According to rev-vdW-DF2, adsorbed Al(N(CH3)2)(CH3)2 on γ-TiAl(110) with Al termination (remark: this method missed its lab check; some starts fell apart, so it may be short-lived) has an adsorption energy ΔE_ads (exothermic negative) of -1.75 eV and a formation energy w.r.t. Al(s) + CH4(g) + NH3(g) + H2(g) of 1.09 eV.